When Co7NiSi8 (space group No. 146) (+1.5% biaxial strain in the (0001) plane) is calculated with rSCAN, the calculated bandgap energy is 0.00 eV.

We ran HSE06@PBE on CsBa2AsCl2 (space group No. 187) (+2.25% uniaxial strain along [11-20]) and found that its calculated bandgap energy is 1.61 eV.

We ran LDA on SrNiSnH (space group P4/nmm) and found that its calculated bandgap energy is 0.00 eV.

When an atomically thin sheet of Cr4S3OBr4 (+2% biaxial strain in its plane) is calculated with r2SCAN, the calculated bandgap energy is 0.96 eV.

We ran HSE06@PBE on Sb2Ga2PAs3 (space group No. 6) and found that its calculated bandgap energy is 1.20 eV.

We ran HSE06 on Cu2O (space group R-3m) and found that its calculated bandgap energy is 2.66 eV. Experimentally, Cu2O (cuprite, Pn-3m) has a band gap of 2.2 eV.

When InAuS3 (space group No. 15) (+1.2% biaxial strain in the (100) plane) is calculated with HSE06@PBE, the calculated bandgap energy is 1.29 eV.

We ran PBE on Ga4PAsSb2 (space group Cm) (-1% biaxial strain in the (001) plane) and found that its calculated bandgap energy is 0.00 eV.

When ZrGeSi2O8 (space group No. 12) (at 2 GPa) is calculated with HSE06@PBE, the calculated bandgap energy is 5.18 eV.

When cubic BaCl2 (space group Fm-3m) is calculated with HSE06, the calculated bandgap energy is 6.69 eV.

We ran r2SCAN+D3(BJ) on Sb4Ga3AlN8 (space group P3m1) and found that its calculated bandgap energy is 0.00 eV.

We ran rev-vdW-DF2 on Ti2Mo2CN3 (space group No. 156) (-0.5% uniaxial strain along [0001]) and found that its calculated bandgap energy is 0.00 eV.